Computed values

Q: What does HSE06 give for K3AsSe3 (space group P213)?
A: The theoretical bandgap is 3.00 eV.

Task: estimate the HSE06 result for Hf2CN4 (space group P-3m1).
Answer: theoretical bandgap 3.56 eV

Experimentally, Ca2SnO4 (Pbam) has a band gap of 5.05 eV.
Task: estimate the HSE06 result for dicalcium stannate (Ca2SnO4) (space group Pbam).
Answer: theoretical bandgap 4.49 eV

Task: estimate the GW (G0W0@r²SCAN) result for Cd4Te3Se (space group P-43m) (start: r²SCAN).
Answer: theoretical bandgap 1.62 eV